Simulation summary

formula  case  theory  atoms-in-molecules (AIM) charge of the reacting Cl atom at the transition state [e]
bare Mo(110)  reaction MoOCl4 → MoOCl3* + Cl* at a full inhibitor layer of aniline (bound by aniline → C6H6N* + ½ H2; 2.6 per nm²), less one molecule per cell,, 1.54 nm² cell  r²SCAN+rVV10  -0.67